Simulation summary

- wurtzite AlN (P63mc), Sb on Al's site, charge +2, no free-carrier scattering, 1e20 defects/cm³, averaged over directions: PBEsol (partly with r2SCAN force constants) + T-matrix and Boltzmann transport (remark: the same calculation in r2SCAN missed its lab check on dopants that give free carriers) phonon thermal conductivity at 300 K with the defect's mass mismatch but unchanged force constants 128 W/m·K
- cleavage of oxygen from surface-bound CH3CCC(CH3)O, with CH3CCCCH3 and O both staying adsorbed, on RuAl(100) terminated by aluminum: RPBE//rev-vdW-DF2 (remark: not checked against measurements) energy change of the surface reaction, each species adsorbed on its own -0.22 eV
- amorphous In-Zn-O with In:Zn = 1:1, O atom (bonded to 2 In and 2 Zn at 1.93 to 2.15 Å), quenched structure 3, no defects: r2SCAN with semicore states (remark: such values missed their lab check; a learned potential made the glass) C_Q (e²qQ/h) of ¹⁷O 2.76 MHz
- polar orthorhombic (Pca21) Hf0.5Zr0.5O2 with Ni on 9.38% of the cation sites and compensating vacancies on 4.69% of the O sites, zero stress, one Zr15Hf14Ni3O61 SQS supercell, coherent switching path through the t-phase: LDA (remark: not checked against measurements) transition-state energy for polarization switching, relative to the initial polar state 32.7 meV per formula unit, energy offset of the reversed-polarization state from the starting state, without dopant migration 23.0 meV per formula unit